crystal  space group  case  method  result
ordered Hf0.25Ti0.75O2  No. 21  Sc_Ti defect (site 2 of 2), 1/9 substitution  LDA  unit cell dimension a 5.401 angstrom; lattice constant b 9.754 angstrom; lattice parameter c 5.399 angstrom; doped-site bond distance d_avg, averaged over the 6 nearest neighbours 2.055 angstrom; relative variation of the volume per atom 1.256 %
ordered InSb0.25As0.75  No. 215  Sn_Sb defect, 1/4 substitution  GGA-PBEsol  unit cell dimension a 6.185 angstrom; doped-site bond distance d_avg, averaged over the 4 nearest neighbours 2.729 angstrom; relative variation of the volume per atom 0.032 %